Computed values

bare β-Ga2O3(010), ordered monolayer of the amine C10H6F17N (R-NH2 → RNH2*, R = 1H,1H,2H,2H-perfluorodecyl); r2SCAN+rVV10 on rev-vdW-DF2 geometries (remark: this kind of calculation missed its lab check); more stable of the coverages 1.46 and 2.91 by energy per molecule 1.46 molecules/nm²
Co(0001) (clean surface), ordered monolayer of the carboxylic acid C7HF5O2 (R-COOH → RCOO* + ½ H2, R = pentafluorophenyl); BEEF-vdW on rev-vdW-DF2 geometries (remark: this kind of calculation missed its lab check); packing density with the lowest energy per molecule among 2.72, 3.17 and 3.81 3.81 molecules/nm²
Ir(111) (clean surface), ordered monolayer of the thiol C11H24OS (R-SH → RS* + ½ H2, R = 11-hydroxyundecyl); BEEF-vdW on rev-vdW-DF2 geometries (remark: this kind of calculation missed its lab check); packing density with the lowest energy per molecule among 3.93, 4.49 and 5.24 3.93 molecules/nm²
clean rutile SnO2(110), ordered monolayer of the carboxylic acid C7H5F9O2 (R-COOH → RCOO* + H*, R = 1H,1H,2H,2H-perfluorohexyl, H* on a surface anion); optB88-vdW on rev-vdW-DF2 geometries (remark: this kind of calculation missed its lab check; sensitive to the slab's thickness); packing density with the lowest energy per molecule among 1.86, 2.33 and 3.11 1.86 molecules/nm²
Pd(111) (clean surface), ordered monolayer of the phosphonic acid C4H11O3P (R-PO(OH)2 → RPO3H* + ½ H2, R = butyl); r2SCAN+rVV10 on rev-vdW-DF2 geometries (remark: this kind of calculation missed its lab check; r2SCAN+rVV10's magnetism here may be an artefact); packing density with the lowest energy per molecule among 3.81, 4.36 and 5.09 3.81 molecules/nm²
bare Nb(110), ordered monolayer of the thiol C6H6S (R-SH → RS* + ½ H2, R = phenyl); rev-vdW-DF2 (remark: this kind of calculation missed its lab check; at one density or more, a ring has leant over, and binds through its carbons); packing density with the lowest energy per molecule among 3.72, 4.34 and 5.21 3.72 molecules/nm²
Cu(110) (clean surface), ordered monolayer of the phosphonic acid C6H7O3P (R-PO(OH)2 → RPO3H* + ½ H2, R = phenyl); optB88-vdW on rev-vdW-DF2 geometries (remark: this kind of calculation missed its lab check; at one density or more, a proton has passed between the heads, so the equation gives their average form); packing density with the lowest energy per molecule among 3.19, 3.72 and 4.46 3.72 molecules/nm²
clean rutile TiO2(110), ordered monolayer of the phosphonic acid C11H26NO3P (R-PO(OH)2 → RPO3H* + H*, R = 11-aminoundecyl, H* on a surface anion); rev-vdW-DF2 (remark: this kind of calculation missed its lab check; sensitive to the slab's thickness; at one density or more, not every molecule is bonded to the surface; at one density or more, protons moved, so the layer isn't quite the equation's product); packing density with the lowest energy per molecule among 2.61, 3.49 and 5.23 2.61 molecules/nm²